First-principles data

Formula, Symmetry, Functional, Remark, Result
ZnxCd1−xTe (x = 0.25)–MgTe heterointerface (substrate: MgTe(110)), -, HSE06 + spin-orbit coupling, -, conduction-band offset (MgTe minus Zn0.25Cd0.75Te) 0.935 eV; valence-band offset (Zn0.25Cd0.75Te minus MgTe) 0.739 eV; calculated energy gap of Zn0.25Cd0.75Te 1.33 eV; calculated energy gap of MgTe 3.01 eV
Li3NbO4 (110) (I-43m)/TiO2 (101) (P42/mnm) interface, -, r2SCAN+rVV10, -, work of separation 1.14 J/m²; minimum atom–atom distance between film and substrate 1.77 Å; dipole-induced potential shift at the interface -0.902 eV
Ag2SO4 (001) (Fddd)/GaN (11-20) (P63mc) interface, -, r2SCAN+rVV10, -, work of separation 1.19 J/m²; minimum atom–atom distance between film and substrate 1.92 Å; dipole-induced potential shift at the interface 0.296 eV
Mo2C (010) (Pbcn)/Cu3Al (100) (Pmmn) interface, -, r2SCAN+rVV10, -, work of separation 3.78 J/m²; minimum atom–atom distance between film and substrate 2.04 Å; Φ(Mo2C) − Φ(Cu3Al) -0.431 eV
Pd2Si (11-21) (P-62m)/WN (0001) (P-6m2) interface, -, r2SCAN+rVV10, -, work of separation 4.63 J/m²; minimum atom–atom distance between film and substrate 2.49 Å; Φ(Pd2Si) − Φ(WN) -0.256 eV
Fm-3m Ag(111) on P63/mmc Cd(0001), -, r2SCAN+rVV10, -, work of separation 1.80 J/m²; minimum atom–atom distance between film and substrate 2.93 Å; Φ(Ag) − Φ(Cd) 0.425 eV
Mg (0001) (P63/mmc)/NbAs2 (20-1) (C2/m) interface, -, r2SCAN+rVV10, -, work of separation 1.98 J/m²; minimum atom–atom distance between film and substrate 2.57 Å; Φ(Mg) − Φ(NbAs2) -1.18 eV
vertical ZrNBr/TiNBr heterostructure of monolayers, -, r2SCAN+rVV10 with HSE06 band edges, this method failed a lab check: barrier for holes, valence-band offset (TiNBr minus ZrNBr) 0.0387 eV
W5Si3 (110) (I4/mcm)/Tl (0001) (P63/mmc) interface, -, r2SCAN+rVV10, -, work of separation 1.93 J/m²; minimum atom–atom distance between film and substrate 2.91 Å; Φ(W5Si3) − Φ(Tl) 1.04 eV
"Re (0001) (P63/mmc) on top of BaS (100) (Fm-3m), lattice match 2", -, r2SCAN+rVV10 with HSE06 band edges, this method failed a lab check: a barrier's change between two metals on one substrate, n-type SBH 0.120 eV; p-type SBH 2.95 eV
P63/mmc Sr(10-11) on C2/c Li3TaO4(010), -, r2SCAN+rVV10 with HSE06 band edges, this method failed a lab check: a barrier's change between two metals on one substrate, n-type SBH 0.569 eV; p-type SBH 5.59 eV
CdSe (110) (F-43m)/KErTe2 (10-14) (R-3m) interface, -, r2SCAN+rVV10, -, work of separation 0.572 J/m²; minimum atom–atom distance between film and substrate 2.88 Å; dipole-induced potential shift at the interface 0.790 eV
"PdAs2 (111) (Pa-3)/Au (111) (Fm-3m) interface, lattice match 2", -, r2SCAN+rVV10, -, work of separation 1.87 J/m²; minimum atom–atom distance between film and substrate 2.65 Å; Φ(PdAs2) − Φ(Au) -0.520 eV
"PrCd (100) (Pm-3m) on top of SrMg2As2 (0001) (P-3m1), lattice match 2", -, r2SCAN+rVV10 with HSE06 band edges, this method failed a lab check: a barrier's change between two metals on one substrate; 4f levels left out, n-type SBH 0.114 eV; p-type SBH 1.74 eV
Cm InGa3N4(010) [wurtzite (11-20)] on Pmc21 AlInN2(100) [wurtzite (11-20)], -, r2SCAN+rVV10, -, work of separation 4.11 J/m²; minimum atom–atom distance between film and substrate 1.89 Å; dipole-induced potential shift at the interface -0.292 eV
orthorhombic ZnSiN2, Pna21, "HSE06 with spin-orbit coupling where it matters, over all directions", -, me* 0.36 m_0
GaN–In0.1875Al0.5625Ga0.25N heterointerface (substrate: GaN(10−10)), -, HSE06 + spin-orbit coupling, this method failed a lab check: barrier for holes, valence-band offset (GaN minus In0.1875Al0.5625Ga0.25N) 0.202 eV
Ag (100) (Fm-3m)/MgRh2O4 (100) (Fd-3m) interface, -, r2SCAN+rVV10, this method failed a lab check: work of separation, work of separation 1.48 J/m²
"La2O2S (01-11) (P-3m1) deposited on Si (110) (Fd-3m), lattice match 2", -, r2SCAN+rVV10 with HSE06 band edges, -, valence-band offset (La2O2S minus Si) -2.24 eV; conduction-band offset (La2O2S minus Si) 0.725 eV
SnS (100) (Pnma)/Ba2PCl (0001) (R-3m) interface, -, r2SCAN+rVV10, -, work of separation 0.238 J/m²; minimum atom–atom distance between film and substrate 3.15 Å; dipole-induced potential shift at the interface -0.0378 eV
Nb3B2 (100) (P4/mbm)/YPd3 (100) (Pm-3m) interface, -, r2SCAN+rVV10, -, work of separation 4.17 J/m²; minimum atom–atom distance between film and substrate 2.16 Å; Φ(Nb3B2) − Φ(YPd3) -0.766 eV
BaMg5Sb4, P-3m1, DFT (r2SCAN), -, bulk modulus B0 43 GPa
Fm-3m SrCl2(111) on P63/mmc MoTe2(0001), -, r2SCAN+rVV10, -, work of separation 0.189 J/m²; minimum atom–atom distance between film and substrate 3.63 Å; dipole-induced potential shift at the interface 0.0811 eV
"YbHg (110) (Pm-3m) on top of Cu2ZnGeS4 (110) (I-42m), lattice match 2", -, r2SCAN+rVV10 with HSE06 band edges, this method failed a lab check: a barrier's change between two metals on one substrate, n-type SBH 0.613 eV; p-type SBH 1.05 eV